DFT results

Al(C2H5)3Br* → Al(C2H5)3* + Br* step on the Al-terminated γ-TiAl(110) slab by optB88-vdW//rev-vdW-DF2 (remark: this method puts whole depositions too far uphill) → energy of reaction with all species adsorbed separately 0.04 eV
bare (0001)-oriented α-Al2O3 substrate, ordered monolayer of the phosphonic acid C12H27O3P (R-PO(OH)2 → RPO3H* + H*, R = dodecyl, H* on a surface anion), areal density 5.11 nm⁻², 1-molecule supercell by r2SCAN+rVV10 on rev-vdW-DF2 geometries (remark: this kind of calculation missed its lab check; such changes were mostly too negative; protons moved, so the layer isn't quite the equation's product; includes a rearrangement of the surface) → ΔWF upon coating (vacuum-level offset, band bending not included) -0.06 eV
NiSi(010) (clean surface, Pnma indexing, b = shortest axis), surface Ni atom (bonded to 4 Si, and to Cl of the adsorbate; 0.3 Å above the adsorbate-free surface's top heavy atom) beside intact adsorbed HfCl4, adsorbate coverage of 0.89 per nm² by RPBE ΔSCF on r2SCAN+rVV10 geometries (remark: its lab check passed, but had no case like this; the thin slab distorts; the surface is metastable, as it has a lower form) → Ni 2p3/2 core-level shift with respect to the substrate line -0.82 eV
otherwise H-covered Si0.5Ge0.5(001)-2×1, strained to the lattice of Si (−2.0%), reaction Ge2H6(g) → GeH3* + GeH3* (dissociative adsorption; GeH3 goes to the Si atom and GeH3 to the Ge atom) at the two atoms of one dimer (bare Si and bare Ge), 2.36 nm² cell by HSE06-D3(BJ)//r2SCAN+rVV10 (remark: r2SCAN+rVV10 missed its lab check on barriers; a lower path may exist; one random arrangement of the alloy) → Ea (relative to the adsorbed state) 0.90 eV, TS energy vs. separated reactants 0.07 eV, overall energy barrier (largest rise from any state to a later one) 0.90 eV
one Mg atom on free-standing monolayer GaS with one S vacancy in the upper face by r2SCAN+rVV10 (remark: this method missed its lab check) → saddle-point energy for permeation relative to the free atom 0.10 eV, energy at the through-sheet saddle point with respect to bulk magnesium 1.91 eV, saddle-point energy for permeation through the sheet, relative to an adatom on the pristine sheet 0.23 eV
the aqueous reaction H2O + Zn(OH)(OIn(OH)2(H2O))(H2O)2 → In(OH)3(H2O) + Zn(OH)2(H2O)2, undissociated molecules at 1 mol/L in pure water, no explicit solvent by DLPNO-CCSD(T)/CBS//B3LYP-D4 plus ωB97M-V/SMD solvation (remark: checked against only a few measurements) → change in Gibbs energy on reaction at 25 °C 54.2 kJ/mol
wurtzite GaN with 6.25% B on the cation sublattice, zero external stress, random alloy modelled by one Ga45B3N48 SQS, no domain walls by r2SCAN+rVV10 (remark: not checked against measurements) → elastic stiffness C11 379 GPa, elastic stiffness C12 139 GPa, elastic stiffness C13 101 GPa, elastic stiffness C33 418 GPa, elastic stiffness C44 102 GPa
hydroxyl-covered monoclinic HfO2(-111) with OH densities of 2.3 nm⁻² (terminal) and 2.3 nm⁻² (bridging), C atom (in C2H7HfO3; bonded to 3 H and O; one of 2 alike) of the adsorbed product of the step O-Hf(OMe)3* + H2O → O-Hf(OH)(OMe)2* + MeOH (earlier: Hf(OMe)4 monomer binds at O-H and loses OMe as MeOH), adsorbate coverage of 0.76 per nm² by HSE06 ΔSCF on r2SCAN+rVV10 geometries (remark: its lab check passed, but had no case like this; the product may have lower forms) → carbon 1s ionisation energy referred to the adsorbate-free surface's vacuum level after calibration against a single measured line 291.30 eV
atomic O adsorbed on bare bixbyite In2O3(111), coverage 0.56 per nm² by rev-vdW-DF2//r2SCAN+rVV10 (remark: not checked against measurements; a bond of the surface opens) → E_ads (negative for stable adsorption) -2.46 eV, Ead referenced to 0.5 O2 0.62 eV
tetragonal (P42/nmc) Hf0.5Zr0.5O2 with Er on 6.25% of the cation sites and compensating vacancies on 1.56% of the O sites, clamped to the polar phase's (001) plane at -2% biaxial strain, in its own lowest orientation, one quasi-random Hf15Zr15Er2O63 cell by r2SCAN+rVV10 → ECN(Er) 7.8, mean bond length at Er sites 2.295 Å, ECN(Hf) 6.7, mean bond length at Hf sites 2.128 Å, ECN(Zr) 7.0, mean bond length at Zr sites 2.154 Å
MoCl2Br2 + Br channel of gas-phase MoCl2Br3 dissociation by ωB97M-V//ωB97X-D3(BJ) (remark: not checked against measurements) → bond strength (BDE, 0 K) 0.97 eV
the reaction CH2NH2* → CH2NH* + H* on N-terminated ε-TaN(10-11) by harmonic transition-state theory on r2SCAN+rVV10//rev-vdW-DF2 (remark: the same calculation in rev-vdW-DF2 missed its lab check on barriers) → decadic logarithm of the forward rate coefficient in s⁻¹ at 200 °C 4.6, decadic logarithm of the forward rate coefficient in s⁻¹ at 300 °C 6.0, decadic logarithm of the forward rate coefficient in s⁻¹ at 400 °C 7.0, log10 of the reverse rate coefficient in s⁻¹ per surface site at 300 °C, for unit coverages of the reacting species -6.7
wurtzite AlN with Sc on 41.7% of the cation sites, (0001) film at +1% biaxial strain, one quasi-random Al28Sc20N48 cell by LDA (remark: not checked against measurements) → ε11^S (static, ⊥ c) 10.32, c-axis static dielectric constant, strain-clamped 18.20
β-Si3N4(0001) covered with NH2 (6.0 nm⁻²) and NH (6.0 nm⁻²), band of the Si-N stretch of NH2 bonded to Si (mixed with the motion of the slab's own bonds; 2 modes per cell) at the reacting site before the step N-MoF5* + NH3 → N-MoF4(NH2)* + HF (earlier: MoF6 binds at N-H and loses F as HF; one surface proton had also moved), 1.5 nm² surface cell by r2SCAN+rVV10 → ⟨d⟩ of the stretching bonds 1.712 Å, k∥ (Cartesian, interatomic, along the bond) 22.1 eV/Å², fraction of the band's vibrational character from the assigned motion 57 %
the gas-phase dissociative ionization e⁻ + CF2=CH → C2HF + F⁺ + 2 e⁻, parent molecule: 2,2-difluorovinyl radical by CCSD(T)//ωB97X-D3(BJ) (remark: not checked against measurements) → 0 K thermochemical threshold energy 19.96 eV
interstitial molecular O2 in amorphous In-Ga-Zn-O with In:Ga:Zn of 10:1:1, at a site beside a void where it rests at charge 0 as a triplet O2 molecule, with O bonded to In at 2.61 Å, and O bonded to Zn at 2.40 Å by HSE06 (remark: a learned potential made the glass; not checked against measurements, and a related check on crystals missed; one site in one model) → Ec − ε(2−/0) 0.47 eV, Ec − ε(−/0) 0.54 eV, Ec − ε(2−/−) 0.40 eV